First-principles data

Crystal & Space group & Case & lab value & Functional & Result \\
\hline
Co$_{15}$Ru$_{15}$In$_2$Al$_{28}$ & P4/mmm, No. 123 & - & - & r²SCAN & largest atomic moment 1.02 μB; magnetisation 0.00 T; size of the spin polarisation at Fermi level 0.00 %; lead of parallel spins over the best other order -26 meV per magnetic atom \\
Cs$_4$Rb$_2$MgV$_2$PoO$_8$ & I-4, No. 82 & - & - & an optimally tuned hybrid (PBE-based) & tuned share of exact exchange at short range 40.0 %; spread of the Wannier function that it's tuned on 4.12 Å² \\
Co$_2$Mn$_4$O$_{11}$ & P-1, No. 2 & - & - & r2SCAN+U & theoretical band gap 1.3 eV \\
CuCd$_{15}$Ge$_{15}$BiAs$_{32}$ & P-4, No. 81 & - & - & r²SCAN & shear modulus 30 GPa; Young's modulus 78 GPa \\
NaSiSe2 & P-1 & - & - & r2SCAN+rVV10 & volume 26 Å³ per atom \\
SrPa2O6 & Immm & (051) surface & - & r²SCAN & surface energy 0.9 J/m² \\
Y$_3$AuO$_6$ & C2/m, No. 12 & neutral O monovacancy (V$_\text{O}$), at the O-rich extreme & - & r²SCAN & formation energy 2.6 eV \\
Sc$_4$MgCu$_3$ & Im-3m, No. 229 & (321) slab & - & r²SCAN & surface energy 1.3 J/m² \\
Cs3Sc3Te2Se4 & P-3m1 & - & - & r2SCAN+rVV10 & formation energy -1.7 eV per atom \\
RaTaO$_3$ & Pm-3m, No. 221 & (221) slab & - & r2SCAN+rVV10 & surface energy 1.5 J/m² \\
Ga2Te3 & Cc & - & Ga2Te3 (F-43m): formation enthalpy = -193 kJ/mol, or -0.40006 eV/atom (298 K, calorimetry) & HSE & formation energy -0.4 eV per atom \\
Cs2SiSe3 & C2/m & - & - & GGA-PBEsol & formation energy -1.0 eV per atom \\